compound, theory, valence-band edge of the film above that of the substrate [eV], conduction-band edge of the film above that of the substrate [eV]
tetragonal MgF2(100)/orthorhombic KAs(001) heterojunction, r2SCAN+rVV10 with HSE06 band edges, -8.12, 0.170
P-3m1 BaMg2Sb2(0001) on Fddd Sc2S3(001), r2SCAN+rVV10 with HSE06 band edges, 1.67, 0.906
hexagonal BN(0001)/tetragonal ZnGeP2(110) heterojunction, r2SCAN+rVV10 with HSE06 band edges, -1.25, 2.40
"cubic SiC2N4(110)/tetragonal SnO2(100) heterojunction, coincidence cell 3", r2SCAN+rVV10 with HSE06 band edges, 1.06, 3.77